DFT results

tellurobismuthite (dibismuth tritelluride), P_Bi / DFT-HSE06 / d_min(P–Te), q = 0: 2.57 Å / phosphorus displacement from the lattice site in the 0 charge state: 0.28 Å